DFT results

Zr3IrCo2 in P-3m1 by DFT-PBEsol (remark: not the ground state) → mass per unit volume 9.917 g cm⁻³, mean nearest-neighbor separation 2.718 angstrom, lattice parameter along the a axis 4.520 angstrom, unit-cell edge length c 11.05 angstrom, average first-shell bond length around the Zr site 2.904 angstrom